First-principles data

At the DFT (PBEsol) level, tetragonal Hf-Ni compound HfNi8 in No. 139 shows a lowest optical phonon at the zone centre (negative if imaginary) of 130.3 cm⁻¹.
According to DFT (PBEsol), monoclinic Ti2Mo3Si4 (titanium molybdenum silicide) in No. 14 has a lowest optical phonon at the zone centre (negative if imaginary) of 111.1 cm⁻¹.
At the MACE-MPA-0 (machine-learned potential) level, hexagonal Fe-Co-Pt compound FeCo4Pt in No. 191 shows a lowest optical phonon at the zone centre (negative if imaginary) of 60.92 cm⁻¹.
According to DFT (PBEsol), trigonal ordered Hf0.5Zr0.5As0.5P0.5 in No. 164 has a lowest optical phonon at the zone centre (negative if imaginary) of 95.81 cm⁻¹.
At the PET-OMat-S (machine-learned potential) level, tetragonal Zr4NiGe (zirconium nickel germanide) in No. 97 shows a lowest optical phonon at the zone centre (negative if imaginary) of 67.49 cm⁻¹.
According to DFT (PBEsol), hexagonal SrPdSb (strontium palladium antimonide) in No. 187 has a lowest optical phonon at the zone centre (negative if imaginary) of 89.15 cm⁻¹.
According to PET-OMat-S (machine-learned potential), hexagonal TaFeB4 (tantalum iron boride) in No. 191 has a lowest optical phonon at the zone centre (negative if imaginary) of -149.5 cm⁻¹.
At the DFT (PBEsol) level, Y3IrAu2In3 in P-62m shows a lowest optical phonon at the zone centre (negative if imaginary) of 75.35 cm⁻¹.
According to EAM (force field), monoclinic Pd-Au-Al compound PdAu3Al in No. 12 has a lowest optical phonon at the zone centre (negative if imaginary) of 35.63 cm⁻¹.
According to DFT (PBEsol), CoAuIn in P3m1 has a lowest optical phonon at the zone centre (negative if imaginary) of 76.15 cm⁻¹.
At the DFT (PBEsol) level, orthorhombic Pd3As2 (palladium arsenide) in No. 72 shows a lowest optical phonon at the zone centre (negative if imaginary) of 56.12 cm⁻¹.
At the MACE-MPA-0 (machine-learned potential) level, tetragonal Pt-Cu-Al compound Pt3CuAl2 in No. 123 shows a lowest optical phonon at the zone centre (negative if imaginary) of 40.62 cm⁻¹.
According to PET-OMat-S (machine-learned potential), Rh4Ni in I4/m has a lowest optical phonon at the zone centre (negative if imaginary) of 159.1 cm⁻¹.
According to SevenNet-l3i5 (machine-learned potential), MgPb2S2Se in P-3m1 has a lowest optical phonon at the zone centre (negative if imaginary) of 40.30 cm⁻¹.
At the r2SCAN meta-GGA level, tetragonal MgAg2GeSe4 in No. 82 shows a lowest optical phonon at the zone centre (negative if imaginary) of 20.82 cm⁻¹.
At the MACE-MPA-0 (machine-learned potential) level, trigonal Ru-Rh-Co-Al compound RuRhCoAl3 in No. 156 shows a lowest optical phonon at the zone centre (negative if imaginary) of 176.2 cm⁻¹.